Calculated properties

HISS+SOC predicts that Pb2Zn3S3Se2 (R3m) (with the lattice vectors of Hg2Zn3S3Se2) has a theoretical band gap of 1.2 eV.

DD-r2SCANH predicts that Ag2SiSe3 (Cmc21) has a theoretical band gap of 1.7 eV.